At the GGA-PBEsol level, a (11-20)-oriented surface of trigonal TaWN (tantalum tungsten nitride) (P3m1, no. 156) (film thickness 7.6 Å) shows an average DOS within approximately ±0.2 eV of the Fermi level of 0.733 states/eV per atom.
At the BEEF-vdW level, orthorhombic Fe-Ni compound Fe2Ni(100) (Pnma, no. 62) (film thickness 10.0 Å) shows an average DOS within approximately ±0.2 eV of the Fermi level of 0.916 states/eV per atom, a degree of spin polarisation around E_F of -67.92 % and a maximum local spin moment of 2.959 μ_B.
At the HSE06 hybrid DFT level, rock-salt PuSb(001) (film thickness 6.2 Å) shows an average DOS within approximately ±0.2 eV of the Fermi level of 0.089 states/eV per atom, a degree of spin polarisation around E_F of 79.75 % and a maximum local spin moment of 4.889 μ_B.
At the DFT-LDA level, the (110) surface of Ta3Ni2 (I4/mmm) (8.9 Å film) shows an average DOS within approximately ±0.2 eV of the Fermi level of 1.159 states/eV per atom.
According to r²SCAN+rVV10, hexagonal Ru-Co compound Ru2Co(11-20) (P-6m2, no. 187) (film thickness 5.3 Å) (remark: doubtful) has an average DOS within approximately ±0.2 eV of the Fermi level of 1.032 states/eV per atom, a degree of spin polarisation around E_F of -9.80 % and a maximum local spin moment of 2.152 μ_B.
According to r2SCAN meta-GGA, tetragonal V-Ni compound V3Ni2(001) (I4/mmm, no. 139) (film thickness 9.5 Å) has an average DOS within approximately ±0.2 eV of the Fermi level of 1.246 states/eV per atom.
According to GGA-PBEsol, orthorhombic Mo-Pd compound MoPd2(110) (Cmcm, no. 63) (film thickness 8.3 Å) has an average DOS within approximately ±0.2 eV of the Fermi level of 1.062 states/eV per atom.
At the HSE06 hybrid DFT level, a (010)-cut slab of W-Pt compound WPt2 (approx. thickness 8 Å, Au instead of the outermost Pt) shows an average DOS within approximately ±0.2 eV of the Fermi level of 0.545 states/eV per atom.
At the DFT-LDA level, a (100)-cut slab of ScNiC2 (scandium nickel carbide) (thickness: approx. 8 Å) shows an average DOS within approximately ±0.2 eV of the Fermi level of 0.505 states/eV per atom.
According to r2SCAN meta-GGA, a (11-20)-cut slab of Y-Sc-Au-Ga compound YScAu2Ga2 (approx. thickness 9 Å, Ag instead of the outermost Au) has an average DOS within approximately ±0.2 eV of the Fermi level of 0.485 states/eV per atom.
At the GGA-PBEsol level, the (10-10) surface of LaCu3Ge2 (P63/mmc) (3.5 Å film) (remark: doubtful) shows an average DOS within approximately ±0.2 eV of the Fermi level of 0.485 states/eV per atom.
At the GGA-PBEsol level, trigonal Zr-Nb-Mn compound ZrNbMn4(10-10) (P-3m1, no. 164) (film thickness 8.3 Å) (remark: doubtful) shows an average DOS within approximately ±0.2 eV of the Fermi level of 1.271 states/eV per atom, a degree of spin polarisation around E_F of 8.00 % and a maximum local spin moment of 3.056 μ_B.
At the GGA-PBEsol level, tetragonal Mg-Y compound Mg5Y(101) (P4/mmm, no. 123) (film thickness 10.0 Å) shows an average DOS within approximately ±0.2 eV of the Fermi level of 0.831 states/eV per atom.
According to r²SCAN+SOC, the (010) surface of La3Pd2Sn4 (C2/m) (7.0 Å film) has an average DOS within approximately ±0.2 eV of the Fermi level of 0.889 states/eV per atom.
At the vdW-DF-cx level, a (11-20)-oriented surface of trigonal RbMnVBr6 (rubidium manganese vanadium bromide) (P312, no. 149) (film thickness 13.3 Å) shows an average DOS within approximately ±0.2 eV of the Fermi level of 0.543 states/eV per atom, a degree of spin polarisation around E_F of 100 % and a maximum local spin moment of 4.603 μ_B.
According to GGA-PBEsol, a (010)-oriented surface of orthorhombic HfTa2C2 (hafnium tantalum carbide) (Immm, no. 71) (film thickness 4.3 Å) has an average DOS within approximately ±0.2 eV of the Fermi level of 0.626 states/eV per atom.
At the r²SCAN-L level, cubic Sc-Hf-Zn compound ScHfZn2 (Fm-3m, no. 225) shows an average DOS within approximately ±0.2 eV of the Fermi level of 0.854 states/eV per atom and an average v_F of 2.625 10⁵ m/s.
According to GGA-PBEsol, a (100)-oriented surface of monoclinic La8Al2Ge (lanthanum aluminum germanide) (C2/m, no. 12) (film thickness 8.8 Å) has an average DOS within approximately ±0.2 eV of the Fermi level of 1.320 states/eV per atom.
At the r2SCAN meta-GGA level, a (100)-oriented surface of tetragonal PuOs2Si2 (plutonium osmium silicide) (I4/mmm, no. 139) (film thickness 4.1 Å) (remark: doubtful) shows an average DOS within approximately ±0.2 eV of the Fermi level of 0.897 states/eV per atom, a degree of spin polarisation around E_F of 31.94 % and a maximum local spin moment of 5.019 μ_B.
According to GGA-PBEsol, monoclinic Ru-Ni-Al compound RuNi4Al5(100) (C2/m, no. 12) (film thickness 11.8 Å) has an average DOS within approximately ±0.2 eV of the Fermi level of 0.441 states/eV per atom.
According to GGA-PBEsol, the (001) surface of MgY4Te5 (I4/m) (9.1 Å film) has an average DOS within approximately ±0.2 eV of the Fermi level of 0.597 states/eV per atom.
According to DFT-LDA, tetragonal Ca-La-Au compound CaLa4Au5 (P4/mmm, no. 123) has an average DOS within approximately ±0.2 eV of the Fermi level of 0.857 states/eV per atom.
At the r²SCAN+SOC level, tetragonal La2AuGe (lanthanum gold germanide) (P4/mmm, no. 123) shows an average DOS within approximately ±0.2 eV of the Fermi level of 0.840 states/eV per atom and an average v_F of 3.541 10⁵ m/s.
According to GGA-PBEsol, a (100)-oriented surface of tetragonal HfCuGe2 (hafnium copper germanide) (P4/nmm, no. 129) (film thickness 9.4 Å) has an average DOS within approximately ±0.2 eV of the Fermi level of 0.536 states/eV per atom.